Computed values

compound; space group; system; theory; coherence fraction κ_C/κ_L at 300 K (MLIP, BTE) [%]; Γ_4ph/Γ_total of heat-carrying modes (300 K, BTE, ML potential) [%]; Λ_50 at 300 K (phonon BTE, MLIP) [nm]; κ_ph(300 K) along a from Boltzmann transport with a machine-learned force field [W/(m·K)]; b-axis lattice thermal conductivity at 300 K (machine-learned interatomic potential, phonon BTE) [W/(m·K)]; κ_L along c at 300 K (MLIP-BTE) [W/(m·K)]
CaMg2Ta6O11; P-3m1; temperature: 300; Boltzmann equation in PET-MAD, on a structure that the potential relaxed and DFT didn't; 2.12; 2.3; 78.1; 11.13; 11.13; 9.77
HgHfV2O8; P21/c; temperature: 300; Boltzmann equation in PET-MAD, on a structure that the potential relaxed and DFT didn't; 31.45; 3.5; 14.1; 2.12; 2.22; 2.32
RhSbTe; P2_13; temperature: 300; Boltzmann equation in PET-MAD, on a structure that the potential relaxed and DFT didn't; 1.47; 4.1; 91.6; 17.70; 17.70; 17.70
Sr3TeO6; P21/c; temperature: 300; Boltzmann equation in PET-MAD, on a structure that the potential relaxed and DFT didn't; 32.26; 7.0; 11.1; 1.09; 1.61; 1.15
MgAg2O2; P4_12_12; temperature: 300; Boltzmann equation in PET-MAD, on a structure that the potential relaxed and DFT didn't; 6.00; 11.0; 22.4; 3.46; 3.46; 4.18
RbGe16Si3As3; R3m; temperature: 300; Boltzmann equation in PET-MAD, on a structure that the potential relaxed and DFT didn't; 2.62; 5.1; 183.2; 6.74; 6.74; 7.27
CdPbSiS4; Fdd2; temperature: 300; Boltzmann equation in PET-MAD, on a structure that the potential relaxed and DFT didn't; 40.93; 16.3; 36.9; 0.43; 0.42; 0.46
Mg4Sr3BaSi4; P4mm; temperature: 300; Boltzmann equation in PET-MAD, on a structure that the potential relaxed and DFT didn't; 2.85; 3.4; 53.5; 4.39; 4.39; 2.94
Mg2K2SbAs; P4mm; temperature: 300; Boltzmann equation in PET-MAD, on a structure that the potential relaxed and DFT didn't; 2.70; 11.0; 23.2; 3.94; 3.94; 1.22
TaLiSe2; P6_3/mmc; temperature: 300; Boltzmann equation in PET-MAD, on a structure that the potential relaxed and DFT didn't; 1.40; 11.4; 28.5; 10.93; 10.93; 3.29
GaIrSi; Cmce; temperature: 300; Boltzmann equation in PET-MAD, on a structure that the potential relaxed and DFT didn't; 6.00; 3.0; 33.7; 5.15; 5.11; 4.98
MgAg2SiTe4; Pmn2_1; temperature: 300; Boltzmann equation in PET-MAD, on a structure that the potential relaxed and DFT didn't; 7.69; 15.7; 52.2; 1.09; 1.02; 1.18
MgSe; P6_3/mmc; temperature: 300; Boltzmann equation in PET-MAD, on a structure that the potential relaxed and DFT didn't; 2.90; 8.6; 12.9; 4.85; 4.85; 6.75
NbBO4; I41/amd; temperature: 300; Boltzmann equation in PET-MAD, on a structure that the potential relaxed and DFT didn't; 1.73; 2.9; 96.2; 30.53; 30.53; 44.13
V2Al3Lu3O12; Ia-3d; temperature: 300; Boltzmann equation in PET-OMat, on a structure that the potential relaxed and DFT didn't; 26.07; 4.0; 98.4; 3.97; 3.97; 3.97
ZnSnN2; P-4m2; temperature: 300, grain: 20; Boltzmann equation in PET-MAD, on a structure that the potential relaxed and DFT didn't; 0.13; 5.2; 163.1; 66.19; 66.19; 54.44